Crystal & Symmetry & observed & Functional & Formation energy [eV per atom] \\
\hline
BaZnO2 & Cmcm & - & r2SCAN & -2.3 \\
KNaGdNbO₅ & P4/nmm, No. 129 & - & r2SCAN & -2.9 \\
HfAuGa & P6̄m2, No. 187 & - & r2SCAN & -0.6 \\
Sc₂O & I4₁/amd, No. 141 & - & r2SCAN & -2.1 \\
MnTi₂S₆ & P3̄m1, No. 164 & - & r2SCAN+rVV10 & -1.3 \\
Ba₃Sn₂MoO₉ & C2/m, No. 12 & - & r2SCAN+U & -2.6 \\
Rh₃InSnSe₂ & R3̄m, No. 166 & - & r2SCAN & -0.5 \\
Y₉In₃N₂ & P3̄m1, No. 164 & - & r2SCAN & -0.9 \\
Ca2PtO4 & Pbam & - & r2SCAN & -2.2 \\
GaV₃O₈ & Cm, No. 8 & - & r2SCAN+U & -2.3 \\
NiGa₂O₄ & P4₁22, No. 91 & - & r2SCAN+U & -2.0 \\
BaMn2V2O8 & I41/acd & - & r2SCAN+U & -2.6 \\
YWN₃ & P2₁/m, No. 11 & - & r2SCAN & -1.2 \\
K₄Be₃O₅ & C2/c, No. 15 & - & r2SCAN & -2.2 \\
Sr₃CuFe₂O₈ & Pmm2, No. 25 & - & r2SCAN+U & -2.2 \\
InGaS3 & P61 & - & r2SCAN & -0.8 \\
ZrNiP₂ & P4/nmm, No. 129 & - & r2SCAN & -1.0 \\
MnGe₂O₆ & P4₂/mnm, No. 136 & - & r2SCAN+U & -1.9 \\
La3MoN5 & I4/mcm & - & r2SCAN & -1.4 \\
ScB₂C₂ & Pbam, No. 55 & - & r2SCAN & -0.5 \\
VOF & Pmn2₁, No. 31 & - & r2SCAN+U & -2.8 \\
Ge₂SiS₄ & P2₁/c, No. 14 & - & r2SCAN+rVV10 & -0.4 \\
Cr₂Se₃ & P3̄1c, No. 163 & Cr2Se3 (γ): formation enthalpy = -246.7 kJ/mol (298 K) & r2SCAN & -0.8 \\
natisite-type Li₂VSiO₅ & - & - & r2SCAN+U & -2.7 \\